tetragonal Mn2B in I4/mcm, tetragonal
functional: PBEsol+DMFT
calculated band-gap energy: 0.00 eV
experiment: Mn2B (phase not stated): band gap = 0 eV (a metal, no gap)

CrRu2Pt6 in C2/m
functional: DFT-PBEsol
remark: not the ground state
bulk modulus B: 284 GPa

rhombohedral Ge3Si6C5 in R3m, rhombohedral, under an applied pressure of 3 GPa
functional: r2SCAN+rVV10
DOS within ~0.4 eV of EF: 0.228 states/eV per atom

tetragonal Ta2W2Ir in I4/mmm, tetragonal
functional: r2SCAN+rVV10
DOS within ~0.2 eV of EF: 0.699 states/eV per atom